Calculated properties

| Compound | Space group | Functional | Remark | Result | observed |
|---|---|---|---|---|---|
| orthorhombic Hf2NiB2 | Cmmm, no. 65 | DFT-r2SCAN | - | calculated band gap 0.00 eV | - |
| Zr10Ge7 | P-31m | DFT-r2SCAN | - | compression modulus 130 GPa | - |
| monoclinic Cu6Au2Al | C2/m, no. 12 | DFT-r2SCAN | - | number of electrons in occupied 3d states per Cu atom 9.8; band center ε_3d − EF of occupied Cu states -2.98 eV; number of electrons in occupied 5d states per Au atom 9.7; band center ε_5d − EF of occupied Au states -5.29 eV; number of electrons in occupied 3p states per Al atom 2.6; band center ε_3p − EF of occupied Al states -4.62 eV | - |
| tetragonal Ba4Nd2Cu2O9 | P-4n2, no. 118 | DFT-r2SCAN | 4f levels left out | calculated direct gap Eg^dir 1.34 eV | - |
| LaRh2ZnSi | P4/nmm | DFT-r2SCAN | - | real permittivity ε′ at 633 nm 2.3; optical dielectric constant (imaginary part, 633 nm) 20 | - |
| monoclinic NaSr4Sb3O12 | P21/c, no. 14 | DFT-r2SCAN | - | energy above the convex hull 15 meV per atom; cohesive energy 4.87 eV atom⁻¹; density 5.78 g cm⁻³; formation energy with SOC -2.364 eV atom⁻¹ | NaSr4Sb3O12 (cubic): density 5.52 g/cm³ |
| monoclinic BaNiPuO6 | C2/c, no. 15 | r2SCAN+U | - | largest sphere-integrated spin magnetisation 1.26 μ_B | - |
| Ca2Ag3AuGa4 | P-4m2 | DFT-r2SCAN | - | absorption cross section per unit volume of a small sphere in water from 400 to 700 nm 31 μm²/μm³; absorption cross section per unit volume of a small sphere in water from 700 to 1350 nm 3.4 μm²/μm³ | - |